Formula & Space group & Theory & Remark & Magnetic moment per atom [Bohr magnetons per atom] \\
\hline
Ga$_2$NiY & Cmcm, orthorhombic & DFT (r2SCAN) & - & 0.00 \\
Ce$_4$H$_7$N$_7$ & Pm, monoclinic & DFT (PBEsol) & - & 0.00 \\
Nd$_4$N$_2$Se$_3$ & C2/m, monoclinic & DFT (r2SCAN) & 4f moments left out & 0.00 \\
HgKF$_3$ & Pmma, orthorhombic & DFT (r2SCAN) & - & 0.00 \\
PbPtK$_2$ & Cmcm, orthorhombic & r2SCAN+rVV10 & - & 0.10 \\
Al$_2$Pt$_2$Ba & I4/mmm, tetragonal & DFT (r2SCAN) & - & 0.00 \\
Ru$_3$Co$_3$CaP$_4$ & P$\bar{6}$m2, hexagonal & DFT (PBEsol) & - & 0.00 \\
Ga$_4$Ni$_3$ & Ia$\bar{3}$d, cubic & DFT (r2SCAN) & - & 0.00 \\
Ba5Nb2O10 & C2 & r2SCANh & - & 0.00 \\
RhAcSi & P2$_1$3, cubic & DFT (r2SCAN) & - & 0.00 \\
RhMgSb & F$\bar{4}$3m, cubic & DFT (r2SCAN) & - & 0.00 \\
Mo$_2$LiNa$_3$O$_8$ & R$\bar{3}$m, rhombohedral & DFT (r2SCAN) & - & 0.00 \\
IrSr$_2$ & I4/mcm, tetragonal & DFT (PBE) & - & 0.00 \\
TcAcGe & P4/nmm, tetragonal & r2SCAN+rVV10 & - & 0.00 \\
Ra2FeNbO6 & I4/mmm & DFT (r2SCAN) & - & 0.00 \\
Ba2Be3O5 & P321 & r2SCAN+rVV10 & - & 0.00 \\
TlCl$_2$ & I4$_1$/a, tetragonal & r2SCAN+rVV10 & - & 0.00 \\
K3VO4 & P213 & DFT (r2SCAN) & - & 0.00 \\
Gd$_2$La$_4$O$_9$ & C2/m, monoclinic & DFT (r2SCAN) & - & 0.00 \\
Cs2Pt3Pb5 & P6/mmm & DFT (r2SCAN) & - & 0.00 \\
SnPtZr & F$\bar{4}$3m, cubic & r2SCAN+rVV10 & - & 0.00 \\
Be$_2$Zr$_2$I & P$\bar{6}$m2, hexagonal & DFT (PBE) & - & 0.00 \\
Ba2CuO3 & Immm & DFT (r2SCAN) & - & 0.00 \\
PbLi$_2$Cl$_6$ & R$\bar{3}$, rhombohedral & r2SCAN+rVV10 & - & 0.00 \\